Q: What does DFT (PBEsol) give for the (11-20) surface of NiFe [R-3m] (8.7 Å film)?
A: The work function is 4.4 eV.